Relaxed structures from a DFT study of atomic H adsorbed on Co/Si-terminated CoSi(100) precovered with 6.0 I per nm²

They can include metastable forms and reference structures, such as a clean host or a free molecule. Learned potentials proposed many of the starting structures, and made any amorphous part.

A slab (Co48HI7Si48), relaxed in rev-vdW-DF2 with the first 48 atoms held:
104
Lattice="12.4992 0 0 -3.1248 9.3744 0 0 0 22.5" pbc="T T F"
Co 0 2.219 6
Co 6.25 2.219 6
Co 3.125 5.344 6
Co 9.374 5.344 6
Co 0 8.469 6
Co 6.25 8.469 6
Si 0.983 0 6.055
Si 7.232 0 6.055
Si 4.107 3.125 6.055
Si 10.357 3.125 6.055
Si 0.983 6.25 6.055
Si 7.232 6.25 6.055
Si 4.687 0.58 6.874
Si 10.937 0.58 6.874
Co 2.468 1.562 6.929
Co 8.718 1.562 6.929
Si 1.562 3.704 6.874
Si 7.812 3.704 6.874
Co -0.657 4.687 6.929
Co 5.593 4.687 6.929
Si -1.562 6.829 6.874
Si 4.687 6.829 6.874
Co 2.468 7.812 6.929
Co 8.718 7.812 6.929
Co 4.687 2.468 8.21
Co 10.937 2.468 8.21
Co 1.562 5.593 8.21
Co 7.812 5.593 8.21
Co -1.562 8.718 8.21
Co 4.687 8.718 8.21
Si 0.58 1.562 8.264
Si 6.829 1.562 8.264
Si 3.704 4.687 8.264
Si 9.954 4.687 8.264
Si 0.58 7.812 8.264
Si 6.829 7.812 8.264
Co 5.344 0 9.139
Co 11.594 0 9.139
Si 3.125 0.983 9.084
Si 9.374 0.983 9.084
Co 2.219 3.125 9.139
Co 8.469 3.125 9.139
Si 0 4.107 9.084
Si 6.25 4.107 9.084
Co -0.906 6.25 9.139
Co 5.344 6.25 9.139
Si 3.125 7.232 9.084
Si 9.374 7.232 9.084
Co 0.008 2.22 10.442
Co 6.271 2.211 10.407
Co 3.13 5.333 10.413
Co 9.393 5.358 10.429
Co 6.266 8.461 10.417
Si 4.116 3.116 10.467
Si 10.366 3.135 10.487
Si 0.985 6.241 10.497
Si 7.234 6.247 10.464
Co -0.002 8.451 10.453
Si -2.139 9.372 10.506
Si 4.118 9.365 10.467
Si 4.716 0.559 11.298
Si 10.933 0.564 11.32
Co 2.491 1.533 11.344
Co 8.727 1.54 11.312
Si 1.586 3.684 11.309
Si 7.817 3.662 11.306
Co 5.592 4.663 11.307
Si -1.554 6.846 11.343
Si 4.688 6.789 11.308
Co 2.49 7.802 11.322
Co 8.737 7.808 11.323
Co -0.657 4.705 11.399
Co 4.764 2.479 12.568
Co 10.955 2.476 12.624
Co 1.592 5.589 12.623
Co 7.799 5.553 12.563
Co 4.707 8.693 12.572
Si 9.931 4.712 12.748
Co -1.527 8.735 12.729
Si 0.56 1.53 12.799
Si 6.855 1.51 12.796
Si 3.7 4.622 12.792
Si 0.64 7.733 12.786
Si 6.804 7.724 12.769
Si 9.392 0.845 13.491
Si 3.295 0.942 13.473
Co 2.237 2.982 13.491
Co 8.525 2.99 13.479
Si 0.133 4 13.514
Si 6.323 4.013 13.524
Co 5.336 6.099 13.476
Si 3.201 7.136 13.523
Si 9.296 7.115 13.452
Co 8.412 9.247 13.489
Co 2.241 9.256 13.515
Co -1.012 6.263 13.643
H 10.103 2.857 13.986
I -1.201 8.315 15.375
I 7.639 3.424 15.844
I -0.838 4.681 15.828
I 10.57 0.205 15.867
I 4.567 6.276 15.873
I 5.559 0.122 15.986
I 2.495 2.713 15.967

A slab (Co48HI7Si48), relaxed in rev-vdW-DF2 with the first 48 atoms held:
104
Lattice="12.4992 0 0 -3.1248 9.3744 0 0 0 22.5" pbc="T T F"
Co 0 2.219 6
Co 6.25 2.219 6
Co 3.125 5.344 6
Co 9.374 5.344 6
Co 0 8.469 6
Co 6.25 8.469 6
Si 0.983 0 6.055
Si 7.232 0 6.055
Si 4.107 3.125 6.055
Si 10.357 3.125 6.055
Si 0.983 6.25 6.055
Si 7.232 6.25 6.055
Si 4.687 0.58 6.874
Si 10.937 0.58 6.874
Co 2.468 1.562 6.929
Co 8.718 1.562 6.929
Si 1.562 3.704 6.874
Si 7.812 3.704 6.874
Co -0.657 4.687 6.929
Co 5.593 4.687 6.929
Si -1.562 6.829 6.874
Si 4.687 6.829 6.874
Co 2.468 7.812 6.929
Co 8.718 7.812 6.929
Co 4.687 2.468 8.21
Co 10.937 2.468 8.21
Co 1.562 5.593 8.21
Co 7.812 5.593 8.21
Co -1.562 8.718 8.21
Co 4.687 8.718 8.21
Si 0.58 1.562 8.264
Si 6.829 1.562 8.264
Si 3.704 4.687 8.264
Si 9.954 4.687 8.264
Si 0.58 7.812 8.264
Si 6.829 7.812 8.264
Co 5.344 0 9.139
Co 11.594 0 9.139
Si 3.125 0.983 9.084
Si 9.374 0.983 9.084
Co 2.219 3.125 9.139
Co 8.469 3.125 9.139
Si 0 4.107 9.084
Si 6.25 4.107 9.084
Co -0.906 6.25 9.139
Co 5.344 6.25 9.139
Si 3.125 7.232 9.084
Si 9.374 7.232 9.084
Co 0.02 2.226 10.43
Co 6.271 2.212 10.401
Co 3.115 5.334 10.431
Co 9.397 5.355 10.433
Co 6.264 8.463 10.413
Si 4.116 3.116 10.462
Si 10.371 3.144 10.48
Si 0.982 6.239 10.509
Si 7.236 6.248 10.462
Co -0.006 8.445 10.451
Si -2.141 9.369 10.499
Si 4.119 9.365 10.468
Si 4.716 0.557 11.29
Si 10.93 0.556 11.32
Co 2.491 1.53 11.333
Co 8.723 1.545 11.305
Si 1.587 3.685 11.317
Si 7.819 3.669 11.304
Co 5.597 4.666 11.296
Si 4.687 6.796 11.309
Co 2.493 7.793 11.342
Co 8.732 7.805 11.322
Co -0.64 4.708 11.41
Si -1.562 6.832 11.354
Co 4.76 2.472 12.557
Co 10.95 2.466 12.571
Co 7.799 5.564 12.56
Co 4.726 8.714 12.575
Co 1.605 5.583 12.717
Si 0.61 7.772 12.744
Co -1.542 8.745 12.718
Si 0.548 1.527 12.78
Si 6.849 1.505 12.786
Si 3.733 4.591 12.769
Si 9.937 4.64 12.806
Si 6.804 7.742 12.782
Si 9.298 7.102 13.446
Si 3.288 0.943 13.467
Si 9.43 0.927 13.521
Co 2.232 2.972 13.477
Co 8.464 2.997 13.466
Si 0.103 3.959 13.519
Si 6.323 4.016 13.508
Co 5.324 6.096 13.469
Co 8.422 9.238 13.502
Co 2.232 9.26 13.505
Co -1.015 6.288 13.641
Si 3.221 7.172 13.551
H 1.941 6.033 14.174
I -1.194 8.3 15.377
I -0.855 4.65 15.815
I 10.613 0.18 15.886
I 7.68 3.383 15.854
I 4.6 6.277 15.871
I 5.551 0.111 15.977
I 2.5 2.714 15.957

A slab (Co48HI7Si48), relaxed in rev-vdW-DF2 with the first 48 atoms held:
104
Lattice="12.4992 0 0 -3.1248 9.3744 0 0 0 22.5" pbc="T T F"
Co 0 2.219 6
Co 6.25 2.219 6
Co 3.125 5.344 6
Co 9.374 5.344 6
Co 0 8.469 6
Co 6.25 8.469 6
Si 0.983 0 6.055
Si 7.232 0 6.055
Si 4.107 3.125 6.055
Si 10.357 3.125 6.055
Si 0.983 6.25 6.055
Si 7.232 6.25 6.055
Si 4.687 0.58 6.874
Si 10.937 0.58 6.874
Co 2.468 1.562 6.929
Co 8.718 1.562 6.929
Si 1.562 3.704 6.874
Si 7.812 3.704 6.874
Co -0.657 4.687 6.929
Co 5.593 4.687 6.929
Si -1.562 6.829 6.874
Si 4.687 6.829 6.874
Co 2.468 7.812 6.929
Co 8.718 7.812 6.929
Co 4.687 2.468 8.21
Co 10.937 2.468 8.21
Co 1.562 5.593 8.21
Co 7.812 5.593 8.21
Co -1.562 8.718 8.21
Co 4.687 8.718 8.21
Si 0.58 1.562 8.264
Si 6.829 1.562 8.264
Si 3.704 4.687 8.264
Si 9.954 4.687 8.264
Si 0.58 7.812 8.264
Si 6.829 7.812 8.264
Co 5.344 0 9.139
Co 11.594 0 9.139
Si 3.125 0.983 9.084
Si 9.374 0.983 9.084
Co 2.219 3.125 9.139
Co 8.469 3.125 9.139
Si 0 4.107 9.084
Si 6.25 4.107 9.084
Co -0.906 6.25 9.139
Co 5.344 6.25 9.139
Si 3.125 7.232 9.084
Si 9.374 7.232 9.084
Co 0.019 2.225 10.43
Co 6.27 2.212 10.405
Co 3.132 5.335 10.415
Co 9.384 5.355 10.445
Co 6.262 8.464 10.414
Si 4.114 3.119 10.462
Si 10.367 3.142 10.484
Si 0.986 6.236 10.5
Si 7.232 6.244 10.474
Co -0.002 8.445 10.452
Si -2.136 9.368 10.501
Si 4.117 9.365 10.468
Si 4.711 0.55 11.293
Si 10.938 0.569 11.309
Co 2.488 1.53 11.338
Co 8.724 1.546 11.308
Si 1.589 3.682 11.311
Si 7.817 3.677 11.307
Co 5.595 4.664 11.309
Si -1.552 6.834 11.349
Si 4.689 6.789 11.314
Co 2.495 7.795 11.327
Co 8.737 7.803 11.326
Co -0.658 4.706 11.403
Co 4.743 2.465 12.553
Co 10.957 2.465 12.581
Co 1.598 5.582 12.629
Co 7.803 5.577 12.614
Co 4.707 8.699 12.579
Si 6.795 7.821 12.719
Co -1.515 8.738 12.721
Si 0.556 1.53 12.79
Si 6.845 1.488 12.771
Si 3.708 4.626 12.804
Si 9.947 4.633 12.828
Si 0.645 7.728 12.784
Si 9.344 7.118 13.44
Si 3.288 0.938 13.471
Si 9.426 0.939 13.529
Co 2.235 2.979 13.486
Co 8.448 3.002 13.46
Si 6.293 3.948 13.485
Si 0.118 3.982 13.512
Co 5.396 6.096 13.486
Si 3.206 7.131 13.543
Co 8.425 9.238 13.492
Co 2.236 9.254 13.516
Co -0.986 6.258 13.649
H 6.981 6.053 13.982
I -1.186 8.296 15.379
I 7.658 3.417 15.846
I -0.858 4.646 15.825
I 10.599 0.147 15.88
I 4.452 6.292 15.851
I 5.555 0.166 15.978
I 2.469 2.677 15.965

A slab (Co48HI7Si48), relaxed in rev-vdW-DF2 with the first 48 atoms held:
104
Lattice="12.4992 0 0 -3.1248 9.3744 0 0 0 22.5" pbc="T T F"
Co 0 2.219 6
Co 6.25 2.219 6
Co 3.125 5.344 6
Co 9.374 5.344 6
Co 0 8.469 6
Co 6.25 8.469 6
Si 0.983 0 6.055
Si 7.232 0 6.055
Si 4.107 3.125 6.055
Si 10.357 3.125 6.055
Si 0.983 6.25 6.055
Si 7.232 6.25 6.055
Si 4.687 0.58 6.874
Si 10.937 0.58 6.874
Co 2.468 1.562 6.929
Co 8.718 1.562 6.929
Si 1.562 3.704 6.874
Si 7.812 3.704 6.874
Co -0.657 4.687 6.929
Co 5.593 4.687 6.929
Si -1.562 6.829 6.874
Si 4.687 6.829 6.874
Co 2.468 7.812 6.929
Co 8.718 7.812 6.929
Co 4.687 2.468 8.21
Co 10.937 2.468 8.21
Co 1.562 5.593 8.21
Co 7.812 5.593 8.21
Co -1.562 8.718 8.21
Co 4.687 8.718 8.21
Si 0.58 1.562 8.264
Si 6.829 1.562 8.264
Si 3.704 4.687 8.264
Si 9.954 4.687 8.264
Si 0.58 7.812 8.264
Si 6.829 7.812 8.264
Co 5.344 0 9.139
Co 11.594 0 9.139
Si 3.125 0.983 9.084
Si 9.374 0.983 9.084
Co 2.219 3.125 9.139
Co 8.469 3.125 9.139
Si 0 4.107 9.084
Si 6.25 4.107 9.084
Co -0.906 6.25 9.139
Co 5.344 6.25 9.139
Si 3.125 7.232 9.084
Si 9.374 7.232 9.084
Co 0.007 2.215 10.414
Co 6.275 2.23 10.428
Co 3.128 5.333 10.428
Co 0.015 8.46 10.405
Co 6.267 8.472 10.427
Si 7.243 0.013 10.478
Si 4.113 3.119 10.463
Si 10.364 3.121 10.499
Co 9.371 5.323 10.455
Si 0.993 6.242 10.477
Si 7.237 6.244 10.499
Si -2.138 9.371 10.46
Si 4.695 0.543 11.297
Si 10.958 0.56 11.308
Co 2.466 1.542 11.299
Si 1.57 3.67 11.317
Si 7.822 3.708 11.35
Co -0.61 4.681 11.336
Co 5.623 4.677 11.317
Si -1.542 6.808 11.297
Si 4.679 6.802 11.32
Co 2.474 7.783 11.324
Co 8.733 7.782 11.336
Co 8.716 1.582 11.394
Co 4.686 2.429 12.558
Co 10.958 2.462 12.623
Co -1.515 8.742 12.557
Co 4.708 8.719 12.569
Co 1.611 5.576 12.661
Co 7.848 5.609 12.725
Si 0.568 7.792 12.745
Si 0.567 1.502 12.789
Si 6.818 1.509 12.812
Si 3.717 4.585 12.761
Si 10.014 4.607 12.777
Si 6.8 7.777 12.786
Si 6.191 3.968 13.443
Si 3.193 0.897 13.505
Si 9.483 0.86 13.508
Co 2.219 2.972 13.467
Si 0.06 4.007 13.545
Co -0.906 6.148 13.509
Co 5.295 6.102 13.491
Si 9.529 7.197 13.467
Co 2.203 9.249 13.459
Co 8.474 9.232 13.485
Co 8.38 3.134 13.644
Si 3.195 7.205 13.553
H 1.935 5.999 14.109
I 8.192 5.165 15.372
I 8.512 1.524 15.822
I 4.569 0.265 15.856
I 1.374 3.168 15.85
I 4.411 6.429 15.884
I -0.707 6.436 15.978
I 8.701 8.936 15.962

A slab (Co48I7Si48), relaxed in rev-vdW-DF2 with the first 48 atoms held:
103
Lattice="12.4992 0 0 -3.1248 9.3744 0 0 0 22.5" pbc="T T F"
Co 0 2.219 6
Co 6.25 2.219 6
Co 3.125 5.344 6
Co 9.374 5.344 6
Co 0 8.469 6
Co 6.25 8.469 6
Si 0.983 0 6.055
Si 7.232 0 6.055
Si 4.107 3.125 6.055
Si 10.357 3.125 6.055
Si 0.983 6.25 6.055
Si 7.232 6.25 6.055
Si 4.687 0.58 6.874
Si 10.937 0.58 6.874
Co 2.468 1.562 6.929
Co 8.718 1.562 6.929
Si 1.562 3.704 6.874
Si 7.812 3.704 6.874
Co -0.657 4.687 6.929
Co 5.593 4.687 6.929
Si -1.562 6.829 6.874
Si 4.687 6.829 6.874
Co 2.468 7.812 6.929
Co 8.718 7.812 6.929
Co 4.687 2.468 8.21
Co 10.937 2.468 8.21
Co 1.562 5.593 8.21
Co 7.812 5.593 8.21
Co -1.562 8.718 8.21
Co 4.687 8.718 8.21
Si 0.58 1.562 8.264
Si 6.829 1.562 8.264
Si 3.704 4.687 8.264
Si 9.954 4.687 8.264
Si 0.58 7.812 8.264
Si 6.829 7.812 8.264
Co 5.344 0 9.139
Co 11.594 0 9.139
Si 3.125 0.983 9.084
Si 9.374 0.983 9.084
Co 2.219 3.125 9.139
Co 8.469 3.125 9.139
Si 0 4.107 9.084
Si 6.25 4.107 9.084
Co -0.906 6.25 9.139
Co 5.344 6.25 9.139
Si 3.125 7.232 9.084
Si 9.374 7.232 9.084
Co 0.019 2.222 10.431
Co 6.269 2.213 10.405
Co 3.13 5.338 10.415
Co 9.398 5.356 10.431
Co 6.266 8.463 10.417
Si 4.115 3.12 10.465
Si 10.369 3.137 10.48
Si 0.985 6.24 10.499
Si 7.236 6.247 10.466
Co -0.002 8.449 10.453
Si -2.138 9.367 10.504
Si 4.12 9.365 10.47
Si 4.714 0.559 11.296
Si 10.933 0.555 11.323
Co 2.49 1.53 11.34
Co 8.724 1.544 11.306
Si 1.587 3.683 11.31
Si 7.817 3.67 11.304
Co 5.588 4.67 11.305
Si 4.691 6.798 11.313
Co 2.494 7.803 11.324
Co 8.739 7.804 11.325
Co -0.658 4.705 11.398
Si -1.556 6.834 11.351
Co 4.752 2.482 12.562
Co 10.955 2.465 12.576
Co 1.589 5.584 12.626
Co 7.803 5.562 12.562
Co 4.721 8.71 12.581
Co -1.521 8.731 12.726
Si 0.554 1.527 12.786
Si 6.844 1.505 12.778
Si 3.699 4.623 12.796
Si 9.939 4.634 12.811
Si 0.642 7.731 12.784
Si 6.809 7.743 12.783
Si 9.308 7.093 13.445
Si 3.292 0.939 13.467
Si 9.431 0.925 13.524
Co 2.232 2.977 13.487
Co 8.461 2.994 13.466
Si 0.112 3.982 13.51
Si 6.321 4.019 13.509
Co 5.338 6.104 13.48
Si 3.207 7.14 13.522
Co 8.432 9.235 13.507
Co 2.24 9.254 13.516
Co -0.996 6.259 13.645
I -1.211 8.301 15.372
I -0.854 4.655 15.821
I 10.612 0.184 15.887
I 7.692 3.383 15.855
I 4.573 6.283 15.88
I 5.556 0.148 15.978
I 2.482 2.703 15.962
